First-principles data

We ran PBE on a neutral In-on-Ti antisite (site 1 of 2) in Ti4InAlN2 in P-6m2 (32-atom cell) and found that its DOS near E_F (about ±0.4 eV) is 0.493 states/eV per atom.
When the point defect Sc_Hf in HfZr in P-6m2 (substituted fraction x = 1/18) is calculated with PBEsol, the DOS near E_F (about ±0.4 eV) is 0.968 states/eV per atom.
When the (11-20) surface of Ag in R-3m (8.6 Å thick film) is calculated with PBEsol, the work function Φ is 4.27 eV. In the lab, Ag (Fm-3m) shows a work function of 4.6 eV (approximate).
We ran optB86b-vdW on the (010) surface of GeNi2Si in Pmc21 (5.6 Å thick film) and found that its DOS near E_F (about ±0.2 eV) is 0.613 states/eV per atom.
When a (101) film of LiMgN (about 12 Å thick) is calculated with PBEsol, the ionization potential (IP) is 3.27 eV.
When a two-dimensional crystal of O2PbSn in Pmm2 (2-layer) is calculated with LDA (remark: doubtful), the conduction band minimum below the vacuum level is 3.35 eV.
When the (11-20) surface of wurtzite MgO (8.3 Å thick film) is calculated with PBEsol, the ionization potential (IP) is 5.58 eV. Experiment gives MgO (Fm-3m) an ionisation energy of 6.7 eV (MIES).
We ran PBEsol on the (010) surface of AuPdSn8 in C222 (11.6 Å thick film) and found that its mean nearest-neighbour (NN) spacing is 2.767 Å, its extent of the slab's atomic coordinates along the surface normal is 8.576 Å and its minimum interatomic distance is 2.725 Å.